DFT results

DFT-r2SCAN predicts that HfZr3Ge4 in Cm has an average distance from Zr to its 7 nearest neighbors of 2.831 angstrom and an average distance from Hf to its 7 nearest neighbors of 2.828 angstrom.